Simulation summary

Compound	Case	Method	Remark	log10 of the forward rate constant in s⁻¹ at 200 °C, per site at unit coverages	log10 of the forward rate constant in s⁻¹ at 300 °C, per site at unit coverages	log10 of the forward rate constant in s⁻¹ at 400 °C, per site at unit coverages	log₁₀(k_−1/s⁻¹), reverse step, per site with θ = 1 for each reacting adsorbate, T = 300 °C
the reaction NH3* + Br* → NH2* + HBr* on Mo(110) precovered with 3.6 Br per nm²	1.12 nm² cell	harmonic transition-state theory on rev-vdW-DF2	this method missed its lab check on clean surfaces' barriers	-5.3	-2.2	0.0	10.0